Within DFT (r2SCAN), Zr at the coincidence interface of Cu(111) with bcc Ta(110) (lowest-energy site, 1 solute per 0.78 nm², 14:10 coincidence of surface cells, 10.2° rotation, Ta strained 3.1% and -2.7%) (remark: an idealized interface, with no sites tried inside the Ta) is found to have a distance from the Zr solute to the nearest Cu atom of 2.60 angstrom, a q_Bader of the Zr solute of 1.51 e and a volume of the Voronoi polyhedron around the Zr solute of 13.4 Å3.

Zr at the Cu/TaN coincidence phase boundary, (111) plane of Cu against the Ta-terminated (0001) plane of WC-type TaN (ground-state solute site, one solute per 0.66 nm² of interface, lattice-matched at 4:3 surface cells with a 30° twist, TaN strained by -0.6% and -0.6%) was studied in DFT (r2SCAN) (remark: an idealized interface, with no sites tried inside the TaN), where its distance from the Zr solute to the nearest Cu atom equals 2.53 angstrom, its distance from the Zr solute to the nearest Ta atom equals 2.68 angstrom, its q_Bader of the Zr solute equals 1.34 e, its on-site moment of the Zr solute by Hirshfeld population analysis equals 0.00 μ_B and its volume of the Voronoi polyhedron around the Zr solute equals 14.2 Å3.